Simulation summary

We ran BLYP+U on GdNaSe2 [No. 166] (-2.4% biaxial (0001) strain at constant perpendicular cell length) and found that its theoretical band gap is 1.43 eV.
When ZnMgO2 [No. 141] (-0.8% [001] uniaxial strain) is calculated with r²SCAN, the mean lattice thermal conductivity at 300 K is 17.62 W/(m K), the lattice thermal conductivity across the c axis at 300 K is 17.85 W/(m K), the lattice thermal conductivity along the c axis at 300 K is 17.16 W/(m K) and the mean lattice thermal conductivity at 300 K with a single isotope of each element is 17.87 W/(m K).